formula; space group; system; method; remark; result
uncovered (0001) face of ruthenium; -; "surface Ru atom (bonded to H and 9 Ru; level with the adsorbate-free surface's top heavy atom; one of 3 alike) beside the adsorbed product of the step Pt(MeCp)Me3 → C9H15Pt* + H* (Pt(MeCp)Me3 dissociates at a C-H bond of the ring's methyl), surface concentration Γ = 0.99 nm⁻²"; r²SCAN on r²SCAN+rVV10 geometries; the product may have lower forms; "net Bader charge of the ruthenium atom in the ground state 0.00 e; final-state Bader charge of Ru, including the core-hole charge -0.28 e; peak-to-peak variation of the initial-state ruthenium 3d5/2 shift among like atoms 0.07 eV"
the gas-phase dissociative electron attachment e⁻ + CuHCl → CuCl⁻ + H; -; -; PBE0-D3(BJ)//ωB97X-D3(BJ); not checked against measurements; thermodynamic threshold (T = 0 K) 0.08 eV
clean NiAl(110) surface; -; "I atom (in I3Ti; bonded to Ti, and to Ni of the surface) of reacted TiI4 (split into I3Ti (on Ni) and I (on Al and Ni)), surface concentration Γ = 1.08 nm⁻²"; RPBE ΔSCF on r²SCAN+rVV10 geometries; "its lab check passed, but had no case like this; other products may be lower"; I 3d5/2 binding energy (referenced to the Fermi level, calibrated to one measured line) 619.81 eV
cluster of 5 Ta atoms on adsorbate-free tetragonal W2N(001) isostructural with β-Mo2N; -; most favorable lying-down configuration; PBEsol; the surface is metastable, as it has a lower form; "smallest Ta-Ta separation within the cluster 2.68 Å; shortest distance to a surface N atom 2.01 Å; Bader charge transfer from the cluster to the support (positive when the cluster loses electrons) 1.66 e; Hirshfeld-partitioned net spin moment on the supported cluster 0.0 Bohr magnetons; E_adh, frozen free-cluster reference (positive = bound) 23.33 eV"
the gas-phase dissociative ionization e⁻ + PtMe3(OH) → PtMe3⁺ + OH + 2 e⁻; -; -; B2GP-PLYP-D3(BJ)//ωB97X-D3(BJ); not checked against measurements; thermodynamic threshold (T = 0 K) 9.57 eV
a free-standing (101) film of 12 cation layers cut from polar orthorhombic (Pca21) Hf0.5Zr0.5O2; -; polar axis c, Hf and Zr in alternate planes, with 1 × (F⁻ added on the positive face and O replaced by F on the negative face) per 37 Å² cell; r²SCAN+rVV10; not checked against measurements; "CN_eff (cation layer 7 from the polarization's positive face) 6.8; CN_eff (cation layer 8 from the polarization's positive face) 6.8; CN_eff (cation layer 9 from the polarization's positive face) 6.7; CN_eff (cation layer 10 from the polarization's positive face) 6.8; CN_eff (cation layer 11 from the polarization's positive face) 6.6; CN_eff (cation layer 12 from the polarization's positive face) 5.1"
*CH2C(C)OH → *CHC(C)OH + *H over Ir(211); -; -; rev-vdW-DF2; this method missed its lab check; activation energy from the adsorbed reactant 0.05 eV
a-InGaZnO4 (cooling rate 3 K/ps); -; O atom (bonded to 1 Ga and 2 Zn at 1.86 to 1.90 Å), quenched structure 4, no defects; r²SCAN with semicore states; "such values missed their lab check; a learned potential made the glass"; ¹⁷O NMR quadrupolar coupling parameter C_Q 4.04 MHz
intermediate minimum on the reaction profile for Si–O scission by H2PO4⁻ in the water-solvated SiO2 model cluster Si(OH)3-OSi(OH)3; -; "3 further explicit waters, etchant at 1 mol/L, associative path; at this point: adduct"; B3LYP-D4/C-PCM; -; Si-O bond distance (bond to the leaving group) 1.662 Å
interstitial F at the metastable form of the coincidence interface of Al-terminated θ-CuAl2(001) with Ta-terminated WC-type TaN(0001); -; interfacial solute density of one atom per 1.08 nm², 3:15 surface cells in coincidence at 15°, TaN side strained by 0.1% and -3.7%; r²SCAN; "not checked against measurements; an idealized interface, with no sites tried inside the TaN; the clean interface may be only metastable; the host has moments that may be an artifact; the conductor would break within itself first; the fracture surfaces are metastable"; free surface segregation energy, bulk CuAl2 interstitial site → TaN fracture surface (negative when surface-bound) -1.93 eV
V_O in a-In-Ga-Zn-O (In:Ga:Zn = 10:1:1); -; mean of the samples; DD-PBE0 + transition-state theory with r²SCAN prefactors; "a learned potential made the glass; not checked against measurements"; "common logarithm of the defect's effective diffusion coefficient in cm² s⁻¹, 100 °C, EF = EC, trapping at charge 0 included -18.9; common logarithm of the defect's effective diffusion coefficient in cm² s⁻¹, 200 °C, EF = EC, trapping at charge 0 included -15.3; common logarithm of the defect's effective diffusion coefficient in cm² s⁻¹, 300 °C, EF = EC, trapping at charge 0 included -13.0; common logarithm of the defect's effective diffusion coefficient in cm² s⁻¹, 400 °C, EF = EC, trapping at charge 0 included -11.3"
amorphous oxide of Ga and Zn in the atomic ratio 1:5; -; "Zn atom (neighbours O at 1.90, 1.94, 2.04 and 2.16 Å; nearest metal Zn at 3.15 Å; 5.84 Å from the defect) at an O vacancy holding one H (charge 0; as H on metal; the missing O was bonded to 5 Zn; nearest metals Zn at 2.0 Å, Zn at 2.2 Å, Zn at 2.2 Å, Zn at 2.4 Å and Zn at 2.4 Å)"; HSE06 on r²SCAN geometries; "not checked against measurements; a learned potential made the glass; it may ionize in a larger cell; the isotropic part lacks core polarization; this form is never the stable one in HSE06"; "Fermi contact term a_iso for ⁶⁷Zn 19.9 MHz; smallest-magnitude principal component of the zinc-67 hyperfine interaction 19.3 MHz; intermediate-magnitude principal component of the zinc-67 hyperfine interaction 19.5 MHz; principal ⁶⁷Zn hyperfine coupling constant of largest magnitude 20.9 MHz"
beta-Si3N4; -; B–H complex (B_Si–H_i), charge 0, C1 symmetry, local vibrational mode: the highest of 4, mainly a stretch of N-H; r²SCAN; the neighbours' giving way would lower it by roughly 2%; "single-mode anharmonic fundamental ν01 3366 cm^-1; anharmonic wavenumber of the first overtone 6579 cm^-1; anharmonic fundamental wavenumber with deuterium substituted for hydrogen 2482 cm^-1; anharmonic H/D frequency ratio 1.356; relative frequency shift due to anharmonicity Δν_anh/ν_harm -4.3 %"
OsAl; Pm-3m, no. 221; one Cl atom captured by the Al monovacancy; r²SCAN+rVV10 on rescaled r²SCAN geometries; "not checked against measurements; the lone vacancy reconstructs, with one Os atom moved from its own site to a site of Al"; "log10 of the vacancy concentration per host atom required to trap 50% of the Cl at 100 °C -63.6; log10 of the vacancy concentration per host atom required to trap 50% of the Cl at 400 °C -35.5; log10 of the vacancy concentration per host atom required to trap 50% of the Cl at 800 °C -22.6"
otherwise H-covered Si(001)-2×1 with rebonded SB steps; -; reaction SiH4(g) → SiH3* + H* (dissociative adsorption) at the two atoms of the upper terrace's last dimer (bare Si and bare Si), 4.73 nm² cell; HSE06-D3(BJ)//r²SCAN+rVV10; r2SCAN+rVV10 missed its lab check on barriers; "Ea from the adsorbed state 0.22 eV; transition-state energy relative to the separated reactants -0.12 eV; reverse barrier height Eb,rev 2.22 eV; ΔE‡_overall, largest rise from any state to a subsequent one 0.22 eV"
NbP; I41md, no. 109; free-standing (112) slab, 1.09 nm thick,, 10-atomic-layer slab, asymmetrically terminated, topmost layer Nb; r²SCAN; magnetic here, unlike the bulk, perhaps spuriously; "optimized spacing between layers 1 and 2, counted from the top surface 0.017 Å; optimized spacing between layers 2 and 3, counted from the top surface 1.953 Å; optimized spacing between layers 3 and 4, counted from the top surface 0.436 Å"